Calculated properties

Lu2Sn2O7 in Fd-3m / DFT (r2SCAN) / magnetic moment per atom: 0.00 μB/atom
CsNbN<sub>2</sub> in No. 227 / DFT (r2SCAN) / magnetic moment per atom: 0.00 μB/atom
Sr3Te4 in C2/m / r2SCAN+rVV10 / magnetic moment per atom: 0.00 μB/atom
Pd<sub>3</sub>Pb<sub>2</sub>Te in No. 63 / DFT (r2SCAN) / magnetic moment per atom: 0.00 μB/atom